Calculated properties

Q: What does PBEsol give for the band of the scissor of SiH2 bonded to two O (one mode per cell) at the reacting site after the step O-SiH2I* + H2O → O-SiH2(OH)* + HI (earlier: SiH2I2 binds at O-H and loses I as HI) on α-cristobalite SiO2(101) with a single-silanol density of 4.9 nm⁻² (cell area 1.6 nm²) (remark: not checked against measurements; the product may have lower forms)?
A: The absolute IR intensity A per cell (E-field perpendicular to the surface) is 85 km/mol.